Crystal, Symmetry, System, Method, Remark, Result
BN, "F-43m, No. 216", "shear displacement of 1/2[1-10] across the (111) slip plane, in the shuffle set, with 2×10²⁰ free electrons per cm³", LDA on r2SCAN geometries, not checked against measurements, "unstable stacking-fault energy, also relaxed sideways 6710 mJ/m²"
cyclo[CH2CH2CH2CHCH] adsorbed on Al/Sc-terminated Al3Sc(111), -, -, rev-vdW-DF2, this method missed its lab check, adsorption energy E_ads (negative = bound) -0.85 eV; ΔE_form (ref. CH4(g) and H2(g)) 3.95 eV
one Cl atom replacing one O atom in a-Ga2O3, -, "charge -1, as a chloride ion, with two electrons trapped near it, with Cl bonded to Ga at 2.22 Å", r²SCAN, "a learned potential made the glass; the ion has left its site, so it's more like an interstitial near a neutral vacancy", harmonic frequency of the defect's highest localized mode with the host clamped 320 cm⁻¹; Bader charge on that Cl atom -0.66 e
solid CH8BN (SMILES [BH3-][NH2+]C), -, "molecular crystal, space group Pnma, 4 formula units per primitive cell", rev-vdW-DF2, -, D_calc 0.866 g/cc; lattice constant along the shortest cell axis 4.907 Å; middle lattice constant 6.425 Å; longest unit-cell edge 10.918 Å; lowest zone-centre optical phonon wavenumber 59 cm⁻¹
gas-phase dissociative ionization e⁻ + ZrMeF → ZrF + CH3⁺ + 2 e⁻, -, -, r2SCAN-D4//ωB97X-D3(BJ), not checked against measurements; a ground state's spin is unsure, thermodynamic threshold (T = 0 K) 13.12 eV
OSG network (SiCOH) of composition Si30C10O55H30 with a third as many CH3 groups as silicon atoms, -, "reaction Si-O + HCl → Si-Cl + H-O of one molecule with one Si-O bond, at one 1.62 Å bond picked as typical, with the attacked Si bonded to 4 O, and the leaving O to 2 Si at an angle of 137° to the bond, with the molecule beside it, before it reacts", r2SCAN+rVV10, the glass is a bond-switching model, distance between the attacked Si and the leaving O 1.62 Å; distance of the molecule's chlorine atom from the attacked silicon atom 3.67 Å; distance between the Cl of the molecule and the transferred H 1.30 Å; O···H distance (leaving atom to transferred atom) 2.50 Å
N occupying the oxygen site in amorphous 10:1:1 In-Ga-Zn oxide, -, "charge -1, as a nitride ion, with N bonded to Ga at 1.84 Å, Zn at 1.95 Å, In at 2.21 Å, In at 2.33 Å", r²SCAN, a learned potential made the glass, harmonic frequency of the defect's highest localized mode with the host clamped 759 cm⁻¹; Bader charge on that N atom -1.55 e
acid hydrolysis of the Ge–Te bond in the GeTe cluster model GeH2(OH)-TeGeH3 by aqueous H3O⁺, -, "3 further explicit waters, etchant at 1 mol/L, a second alternative to the lowest path found, direct path with no adduct", PBE0-D3(BJ)/SMD//B3LYP-D4, "this method missed its lab check; the vibrations don't confirm a saddle; probably too high, as the hydronium must stay beside the bond", "ΔG‡(25 °C, largest rise from reactants or any earlier minimum) 104.6 kJ mol⁻¹"
"Hf0.5Zr0.5O2 with the monoclinic P21/c structure, Mg acceptors on 3.12% of the cation sublattice, O-site vacancies (1.56%) providing charge compensation", -, "clamped to the polar phase's (001) plane at +3% biaxial strain, in its own lowest orientation, one quasi-random Zr16Hf15MgO63 cell", r2SCAN+rVV10, -, cell volume normalised by the number of cation sites 35.18 Å3; mean of the two in-plane normal stresses (positive in tension) 3.9 GPa
2H-Se2W, "P63/mmc, No. 194", Pt replacing W, HSE, -, minimum Pt–Se interatomic distance in charge state +1 2.42 Å; magnitude of the Pt displacement from its lattice site for defect charge +1 0.60 Å; minimum Pt–Se interatomic distance in charge state 0 2.43 Å; magnitude of the Pt displacement from its lattice site for defect charge 0 0.67 Å; minimum Pt–Se interatomic distance in charge state -1 2.41 Å; magnitude of the Pt displacement from its lattice site for defect charge -1 0.68 Å
reaction NiCp(NO)* → Ni(cyclo[CCHCHCHCH])(NO)* + H* on Si-terminated NiSi2(111), -, -, RPBE//rev-vdW-DF2, this method puts whole depositions too far uphill, "surface reaction energy ΔE, each adsorbate in its own cell -0.13 eV"
gas-phase dissociative electron attachment e⁻ + HfCpBr → HfBr + Cp⁻, -, -, B2GP-PLYP-D3(BJ)//ωB97X-D3(BJ), not checked against measurements; a ground state's spin is unsure; spin-contaminated, thermodynamic threshold (T = 0 K) 2.96 eV